First-principles data

compound  space group  experiment  method  result
Nb6InSi  P-4  -  DFT-r2SCAN  crystal density 7.97 g/cm3; energy above the lowest-energy combination of other phases 149 meV per atom; cohesive energy Ec 5.85 eV atom⁻¹; electronic density of states at the Fermi level N(EF) 0.65 per eV per atom
trigonal YAlTeO₆  P3̄1c  -  DFT-r2SCAN  crystal density 5.30 g/cm3; energy above the lowest-energy combination of other phases -14 meV per atom; cohesive energy Ec 5.60 eV atom⁻¹
Au2SnSb  Pmn21  -  DFT-r2SCAN  crystal density 11.03 g/cm3; energy above the lowest-energy combination of other phases 4 meV per atom; cohesive energy Ec 3.25 eV atom⁻¹; electronic density of states at the Fermi level N(EF) 0.32 per eV per atom
ZrPtSn  F-43m  -  DFT-r2SCAN  crystal density 10.37 g/cm3; energy above the lowest-energy combination of other phases -266 meV per atom; cohesive energy Ec 6.00 eV atom⁻¹
monoclinic cesium aluminum telluride CsAl₃Te₅  P2₁/c  -  r2SCAN+rVV10  crystal density 4.27 g/cm3; energy above the lowest-energy combination of other phases -7 meV per atom; cohesive energy Ec 3.47 eV atom⁻¹
La5Zn2O2  Ima2  -  r2SCAN+rVV10  crystal density 6.09 g/cm3; energy above the lowest-energy combination of other phases 74 meV per atom; cohesive energy Ec 4.82 eV atom⁻¹; electronic density of states at the Fermi level N(EF) 0.54 per eV per atom
cubic BaSnO3  Pm-3m  density = 7.238 g/cm³  DFT-r2SCAN  crystal density 7.16 g/cm3; energy above the lowest-energy combination of other phases -36 meV per atom; cohesive energy Ec 5.23 eV atom⁻¹
cubic ruthenium hafnium germanide Ru₂HfGe  Fm3̄m  -  r2SCAN+rVV10  crystal density 12.65 g/cm3; energy above the lowest-energy combination of other phases -86 meV per atom; cohesive energy Ec 6.75 eV atom⁻¹